Computed values

With ωB97M-V//ωB97X-D3(BJ), we obtain for the gas-phase dissociation SnF2(NH2)⁻ → SnF(NH2)⁻ + F (remark: not checked against measurements) an E_diss at 0 K of 5.60 eV.
Calculations on the CF2Cl⁺ + CF3 dissociation channel of isolated C2F5Cl⁺ (parent molecule: chloropentafluoroethane) with ωB97M-V//ωB97X-D3(BJ) (remark: not checked against measurements) yield an E_diss at 0 K of 0.54 eV.
Calculations on the gas-phase dissociation CHF2CH2⁺ (rearranged) → CH2=CF2 + H⁺ (parent molecule: 2,2-difluoroethyl radical) with ωB97M-V//ωB97X-D3(BJ) (remark: not checked against measurements) yield an E_diss at 0 K of 7.48 eV.
With ωB97M-V//ωB97X-D3(BJ), we obtain for the gas-phase dissociation TiCl(OMe)⁺ → Ti(OMe)⁺ + Cl (remark: not checked against measurements) an E_diss at 0 K of 4.17 eV.
With ωB97M-V//ωB97X-D3(BJ), we obtain for the gas-phase dissociation Sn(O2CH)2⁺ → Sn(O2CH) + O2CH⁺ (rearranged) (remark: not checked against measurements) an E_diss at 0 K of 2.46 eV.
With ωB97M-V//ωB97X-D3(BJ), we obtain for loss of O⁻ from gaseous SbO2Cl⁻ to give SbOCl (remark: not checked against measurements) an E_diss at 0 K of 4.08 eV.
With ωB97M-V//ωB97X-D3(BJ), we obtain for the gas-phase dissociation TaCl4(NHMe)⁻ → TaCl3(NHMe) + Cl⁻ (remark: not checked against measurements) an E_diss at 0 K of 2.47 eV.
With ωB97M-V//ωB97X-D3(BJ), we obtain for GaBr3⁺ → Br⁺ + GaBr2 in the gas phase (remark: not checked against measurements) an E_diss at 0 K of 4.73 eV.
Calculations on the dissociation of gaseous TiCl2(NH2)2⁻ into TiCl2(NH2) and NH2⁻ with ωB97M-V//ωB97X-D3(BJ) (remark: not checked against measurements) yield an E_diss at 0 K of 4.36 eV.
Calculations on the gas-phase dissociation CuFCl⁻ → CuCl⁻ + F with ωB97M-V//ωB97X-D3(BJ) (remark: not checked against measurements) yield an E_diss at 0 K of 5.85 eV.
Calculations on the gas-phase dissociation AlH(NEtMe2)⁺ → AlH⁺ + NEtMe2 with ωB97M-V//ωB97X-D3(BJ) (remark: not checked against measurements) yield an E_diss at 0 K of 2.73 eV.
Calculations on removal of one neutral chlorine atom from gaseous CoFCl2⁻ to leave CoFCl⁻ with ωB97M-V//ωB97X-D3(BJ) (remark: not checked against measurements) yield an E_diss at 0 K of 3.94 eV.
Calculations on the gas-phase dissociation GeMe2Br⁺ → GeMe2⁺ + Br with ωB97M-V//ωB97X-D3(BJ) (remark: not checked against measurements) yield an E_diss at 0 K of 3.44 eV.
Calculations on the gas-phase dissociation SiI(NMe2)2⁺ → Si(NMe2)2 + I⁺ with ωB97M-V//ωB97X-D3(BJ) (remark: not checked against measurements) yield an E_diss at 0 K of 5.97 eV.
Calculations on loss of Cl⁻ from gaseous RhOCl⁻ to give RhO with ωB97M-V//ωB97X-D3(BJ) (remark: not checked against measurements) yield an E_diss at 0 K of 2.67 eV.
Calculations on the gas-phase dissociation Ru(CO)(PMe3)⁺ → Ru(PMe3) + CO⁺ with ωB97M-V//ωB97X-D3(BJ) (remark: not checked against measurements; far from the other functionals) yield an E_diss at 0 K of 10.38 eV.
With ωB97M-V//ωB97X-D3(BJ), we obtain for the gas-phase dissociation WF5(OEt)⁻ → WF4(OEt) + F⁻ (remark: not checked against measurements) an E_diss at 0 K of 4.07 eV.
With ωB97M-V//ωB97X-D3(BJ), we obtain for the gas-phase dissociation Pd(allyl)H⁺ (rearranged) → Pd(allyl) + H⁺ (remark: not checked against measurements; unsure, as CCSD(T) disagrees) an E_diss at 0 K of 9.51 eV.
Calculations on the gas-phase dissociation SeO2⁻ → SeO + O⁻ with ωB97M-V//ωB97X-D3(BJ) (remark: not checked against measurements) yield an E_diss at 0 K of 4.44 eV.
With ωB97M-V//ωB97X-D3(BJ), we obtain for the gas-phase dissociation Hf(NMe2)3⁻ → Hf(NMe2)2 + NMe2⁻ (remark: not checked against measurements; more diffuse functions might bind the anion more) an E_diss at 0 K of 3.28 eV.
With ωB97M-V//ωB97X-D3(BJ), we obtain for the dissociation of gas-phase MgHCl⁺ into MgCl⁺ and H (remark: not checked against measurements) an E_diss at 0 K of 0.21 eV.
Calculations on Ti⁻ formation from gas-phase TiF⁻ by fluorine atom loss with ωB97M-V//ωB97X-D3(BJ) (remark: not checked against measurements) yield an E_diss at 0 K of 6.65 eV.
Calculations on removal of one neutral hydrogen atom from gaseous SnHI⁻ to leave SnI⁻ with ωB97M-V//ωB97X-D3(BJ) (remark: not checked against measurements) yield an E_diss at 0 K of 2.59 eV.
With ωB97M-V//ωB97X-D3(BJ), we obtain for the gas-phase dissociation SiF3(OAc)⁻ → SiF2(OAc)⁻ + F (remark: not checked against measurements) an E_diss at 0 K of 4.71 eV.
With ωB97M-V//ωB97X-D3(BJ), we obtain for the gas-phase dissociation CH2NHMe⁻ → NHMe + CH2⁻ (parent molecule: methylaminomethyl radical) (remark: not checked against measurements; more diffuse functions might bind the anion more; the ion is at best metastable) an E_diss at 0 K of 3.10 eV.
Calculations on removal of one neutral fluorine atom from gaseous CF3CHF⁻ to leave CF3CH⁻ (parent molecule: 1,2,2,2-tetrafluoroethyl radical) with ωB97M-V//ωB97X-D3(BJ) (remark: not checked against measurements) yield an E_diss at 0 K of 4.69 eV.
Calculations on the gas-phase dissociation TaCl4(SMe)⁺ → TaCl3(SMe)⁺ + Cl with ωB97M-V//ωB97X-D3(BJ) (remark: not checked against measurements) yield an E_diss at 0 K of 1.77 eV.
With ωB97M-V//ωB97X-D3(BJ), we obtain for loss of CO⁺ from gaseous Ru(CO)(NH3)⁺ to leave neutral Ru(NH3) (remark: not checked against measurements; a ground state's spin is unsure) an E_diss at 0 K of 10.40 eV.
With ωB97M-V//ωB97X-D3(BJ), we obtain for the gas-phase dissociation TiF2Cl⁻ → TiF2 + Cl⁻ (remark: not checked against measurements; a ground state's spin is unsure) an E_diss at 0 K of 2.62 eV.
Calculations on the gas-phase dissociation Sb(iPr)Cl2⁻ → SbCl2 + iPr⁻ with ωB97M-V//ωB97X-D3(BJ) (remark: not checked against measurements) yield an E_diss at 0 K of 4.15 eV.
With ωB97M-V//ωB97X-D3(BJ), we obtain for the gas-phase reaction V(SH)⁺ → V + SH⁺ (remark: not checked against measurements; a ground state's spin is unsure) an E_diss at 0 K of 6.51 eV.
With ωB97M-V//ωB97X-D3(BJ), we obtain for the gas-phase dissociation Si(NMe2)2(OEt)⁺ → Si(NMe2)2 + OEt⁺ (rearranged) (remark: not checked against measurements) an E_diss at 0 K of 3.90 eV.